DFT results

H-substituted R3m InGaZnO4 (O-site fraction 1%, dopant density 4.9×10²⁰ cm⁻³), Ga–Zn layer-segregated crystal, periodically repeated neutral dopant, site next to 1 Ga and 3 Zn, fixed undoped r2SCAN cell, no spin–orbit coupling / r²SCAN (remark: the same calculation in HSE06 missed its lab check) / Fermi level position above the VBM: 2.557 eV / energy upshift ΔE of the fundamental absorption edge: 0.815 eV / electron optical effective mass: 0.380 m_0 / ω_p (unscreened): 1.33 eV
cubic ZnS (F-43m) with Al on 3.12% of the Zn sites (8.0×10²⁰ cm⁻³), periodic array of neutral dopants, at the undoped r2SCAN lattice, no spin-orbit coupling / LAK on r2SCAN geometries (remark: the same calculation in HSE06 missed its lab check; the Fermi level is uncertain; the sampled k-points may miss some valleys) / Fermi level position above the VBM: 4.122 eV / energy upshift ΔE of the fundamental absorption edge: 1.048 eV